First-principles data

r2SCAN+rVV10 predicts that the reaction Si-Si + HF → Si-F + H-Si of one molecule with one Si-Si bond in amorphous SiOₓ with x = 1.75 (modelled as Si40O70) (at one 2.32 Å bond picked as typical, with the attacked Si bonded to 3 O and 1 Si, and the leaving Si to 2 O and 2 Si at angles of 106°, 106° and 117° to the bond, with the molecule beside it, before it reacts) (remark: the glass is a bond-switching model) has an internuclear distance r(Si–Si), attacked atom to leaving atom of 2.32 Å, a Si–F_mol distance at the attacked Si of 2.82 Å, a r(F_mol···H_transferred) of 0.96 Å and an internuclear distance r from the migrating H to the leaving-group Si of 4.36 Å.
HSE06 ΔSCF on r2SCAN+rVV10 geometries gives an N atom (in C6H19N3Sn; bonded to 2 C and Sn; one of 2 alike) of reacted Sn(NMe2)4 (split into C6H19N3Sn (with H from the slab, on Si) and C2H6N (on Si)) on OH/H-terminated Si(100)-(2×1) (one of each per dimer, all OH on the same side of the dimer row) (coverage 0.85 per nm²) (remark: not checked against measurements; other products may be lower) a N 1s core-electron binding energy shift (ΔCEBE) relative to N attached to 2 C and one Sn in gaseous Sn(N(CH3)2)4 of -0.65 eV.
LDA on r2SCAN+rVV10 geometries predicts that a short-circuited ZrB2(0001)/Hf0.5Zr0.5O2(001)/ZrB2(0001) capacitor with a polar Pca2_1 film and B-terminated electrodes (8 cation planes thick, ordered alloy, AlB2-type ZrB2 strained to fit the film, abrupt single-domain model, polarization counted from cubic fluorite) (remark: not checked against measurements) has an electric field in the film perpendicular to the interfaces (positive in the polarisation direction) of 2.0 MV/cm.
vdW-DF2 predicts that Sn(NMe2)4 adsorbed on bare NiSi(010), in the setting Pnma, whose b is the shortest axis (coverage 0.44 per nm², intact) (remark: not checked against measurements; the thin slab distorts; the surface is metastable, as it has a lower form; at best metastable, as a reacted form is lower in r2SCAN+rVV10) has an electronic adsorption energy ΔE_ads, exothermic negative of -1.26 eV.
RPBE//rev-vdW-DF2 predicts that SiH2SiH2 adsorbed on Si-terminated Mo3Si(110) (remark: the same calculation in rev-vdW-DF2 missed its lab check) has a formation energy referenced to gas-phase SiH4 and H2 of -1.08 eV.
r2SCAN with half a core hole predicts that an O atom (neighbours Ga at 1.84 Å (which has 4 O), Zn at 1.89 Å (4 O), In at 2.20 Å (5 O)) in amorphous InGaZnO4 with a low mass density of 5.24 g cm⁻³ (defect-free, quenched sample 4, 1 eV broadening, energy scale calibrated to ZnO's measured peak) (remark: such values missed their lab check; a learned potential made the glass) has an O K-edge absorption onset at a cross section of 0.25 Mb of 531.78 eV, a spectral centroid Ec of the oxygen K-edge absorption in the range 528 to 548 eV of 538.70 eV, a position of the 1st of 3 absorption peaks at the O K edge of 534.8 eV, an energy position of oxygen K-edge XANES peak 2 of 3 of 537.5 eV and an energy of the 3rd of 3 peaks in the O K-edge XAS spectrum of 540.7 eV.
r2SCAN+rVV10 gives wurtzite-structure AlN containing 4.17 at.% lithium and 4.17 at.% vanadium relative to total cations (stress-free, one quasi-random Al44Li2V2N48 cell) a static dielectric constant perpendicular to c at fixed strain of 8.57 and a low-frequency dielectric constant for E ∥ c, clamped cell of 10.58.
r2SCAN+rVV10 gives a pseudomorphic monolayer of Rh on Ru(0001) (remark: the added element's arrangement is assumed) a vacuum work function of 5.10 eV.
ωB97X-D3(BJ) predicts that the gas-phase protolysis Cu(acac)2 + HI → Cu(acac)I + Hacac (Hacac: acetylacetone (enol), acac: acetylacetonate) has a new Cu–I bond length in the first product of 2.40 Å, a MBO of the newly formed Cu–I bond in product 1 of 1.16, a partial atomic charge (Hirshfeld) on Cu in product 1 of 0.54 e, a d(H–O) of the new bond in the second product of 1.01 Å and a Mayer bond order (MBO) of the newly formed H–O bond in the second product of 0.86.
PBEsol gives wurtzite Al0.83Sc0.17N containing 2.08 at.% gadolinium relative to total cations (stress-free, one quasi-random Al39Sc8GdN48 cell, single domain) (remark: not checked against measurements) an elastic stiffness C11 of 319 GPa, an elastic stiffness C12 of 140 GPa, an elastic stiffness C13 of 124 GPa, an elastic stiffness C33 of 256 GPa and an elastic stiffness C44 of 95 GPa.
PBE0-D3(BJ)//ωB97X-D3(BJ) predicts that the gas-phase dissociative electron attachment e⁻ + BMeF → BMe + F⁻ (remark: not checked against measurements) has a 0 K thermochemical threshold energy of 2.93 eV.
r2SCAN with HSE06 band edges gives Sb on As's site in cubic BAs (F-43m) a sole stable charge state of 0.00 e.
DD-PBE0 on r2SCAN geometries gives a single Cu impurity in hydrogenated a-SiC with 42% H (charge +1, mean over cells) (remark: not checked against measurements; the glass is a bond-switching model) a migration barrier over 10 Å from the lowest-energy site of 1.44 eV.
HSE06 (partly with r2SCAN force constants) + T-matrix and Boltzmann transport predicts that a hydrogen-for-phosphorus substitution (H_P) in zinc-blende InP (charge +2, H relaxed off the site, no free-carrier scattering, 1e20 defects/cm³) (remark: the same calculation in r2SCAN missed its lab check on dopants that give free carriers; the defect's scattering is probably a little low) has a ⟨τph-def⁻¹⟩ at 0.5 THz of 0.29 ns⁻¹, a ⟨τph-def⁻¹⟩ at 1 THz of 9.4 ns⁻¹, a ⟨τph-def⁻¹⟩ at 1.5 THz of 89 ns⁻¹, a ⟨τph-def⁻¹⟩ at 2 THz of 76 ns⁻¹ and a ⟨τph-def⁻¹⟩ at 3 THz of 77 ns⁻¹.
rev-vdW-DF2 gives an ordered monolayer of the thiol C2H6S (R-SH → RS* + ½ H2, R = ethyl) on pristine Ag(111) (4.63 molecules per nm², 1 per cell) (remark: without the metal adatoms that real thiolates bind) an average number of molecule–surface bonds of 3 per molecule and a mean bond length between adsorbate S and surface Ag of 2.68 Å.
ωB97M-V//r2SCAN+rVV10 predicts that the reaction Hf(NMe2)4 → HfC8H24N4(H)* (in which the surface's O-H bond parts, with what it took from the surface in brackets; Hf(NMe2)4 = tetrakis(dimethylamido)hafnium) at a full inhibitor layer of methoxytrimethylsilane (bound by SiMe3(OMe) + H* → SiC3H9* + CH4O; 2.5 per nm²), less one molecule per cell, on a-HfO2 with an OH site density of 6.7 sites/nm² (1.19 nm² cell) (remark: not checked against measurements; one patch of a glass that a learned potential made) has a ΔE, separated reactants → adsorbed products of -1.53 eV.
ωB97M-V//r2SCAN+rVV10 gives the reaction Mo(CO)6 → Mo(CO)5* + CO at a full inhibitor layer of trichloro(propyl)silane (bound by Si(nPr)Cl3 + H* → SiC3H7Cl2* + HCl; 2.7 per nm²), less one molecule per cell, on amorphous Al2O3 with 7.2 OH per nm² (1.11 nm² cell) (remark: not checked against measurements; one patch of a glass that a learned potential made; the separated products may be too high; the slab has a lower form) an overall energy change of reaction from isolated reactants to isolated products of 0.20 eV.
r²SCAN predicts that S on Si's site in 4H-SiC (P63mc) (in its lowest form at each charge) (remark: the same atoms are lower as another defect; not checked against measurements) has a trap level Et − Ev (+2/+1) of 1.51 eV, a ∂(ε(+2/+1) − E_VBM)/∂P of 30 meV/GPa and a pressure coefficient of the depth of the (+2/+1) charge transition level below the conduction band edge of -28 meV/GPa.
scalar-relativistic MP2 predicts that an isolated neutral Al–La atom pair (lowest electronic state found, relative to the separate atoms) (remark: not checked against measurements) has a two-body interaction energy at 2 Å separation of 1.916 eV, a two-body interaction energy at 2.2 Å separation of -0.016 eV and a two-body interaction energy at 2.4 Å separation of -0.813 eV.
r2SCAN-D4//PBE0-D3(BJ) gives the gas-phase reaction AlCl2(NSi2H6) → AlCl2 + NSi2H6 (NSi2H6: disilylamido) (remark: not checked against measurements) a bond-breaking enthalpy at 298 K of 435.0 kJ mol⁻¹.
rev-vdW-DF2 predicts that a (102) slab of orthorhombic RhSi (Pnma, orthorhombic) (outer planes as cut: Si/Rh/Rh/Si at depths of 0.0/0.6/1.1/1.7 Å, axes: 5.6 × 3.1 × 6.4 Å) (remark: not checked against measurements) has a specific surface energy of 2.62 J/m^2.
ωB97M-V//ωB97X-D3(BJ) gives the gas-phase dissociative electron attachment e⁻ + SnCl3(OEt) → SnCl2(OEt)⁻ + Cl (remark: not checked against measurements) a 0 K thermochemical threshold energy of -0.22 eV.
optB88-vdW//rev-vdW-DF2 predicts that N(CH3)2 adsorbed on Si-terminated C54-TiSi2(111) precovered with 17.6 Si per nm² (1.36 nm² cell) (remark: the same calculation in rev-vdW-DF2 missed its lab check on clean surfaces; the surface itself rearranges; the layer rearranges into a lower form than its reference; the layer has a lower arrangement that the search missed; the search may have missed a lower arrangement of the layer) has a formation energy E_f with respect to gaseous CH4, NH3 and H2 of 0.38 eV and an adsorption energy relative to that on the clean surface (positive = destabilized) of -0.54 eV.
HSE06 on r2SCAN geometries predicts that an O atom (bonded to 4 In; 2.53 Å from the defect) at an O vacancy (charge 0; the missing O was bonded to 4 In; nearest metals In at 2.0 Å, In at 2.0 Å, In at 2.4 Å, In at 2.7 Å and In at 4.0 Å) in am-In2O3 (remark: such values missed their lab check; a learned potential made the glass; it may ionize in a larger cell) has a nuclear quadrupole coupling constant C_Q of ¹⁷O of -1.23 MHz.